DFT results

BiSbSnTe4 in R3m, freestanding sheet, 2-layer-thick film / LDA / cleavage energy: 0.4 J/m²
O4SnTi in I-4m2, In incorporated on the Sn sublattice (In_Sn), 1 in every 5 substituted / PBE / substitution energy: 2.0 eV